crystal; case; theory; instantaneous restoring force experienced by Br at time 16.28 fs [eV/Å]; instantaneous restoring force experienced by Br at time 35.22 fs [eV/Å]; instantaneous restoring force experienced by Br at time 58.12 fs [eV/Å]; instantaneous restoring force experienced by Br at time 85.95 fs [eV/Å]; instantaneous restoring force experienced by Br at time 121.72 fs [eV/Å]; instantaneous restoring force experienced by Br at time 169.41 fs [eV/Å]
clean Si(100)-p(2×2) buckled-dimer surface after addition of 3.4 Br atoms per nm²; recoil ejection of Br from the surface, outermost Br atom with 1 Br-Si bond to the surface, 4.746 eV recoil along the outward surface normal, 1.18 nm² cell, 0 K, single trajectory; r2SCAN molecular dynamics; 2.30; 2.24; 1.87; 1.02; 0.48; 0.22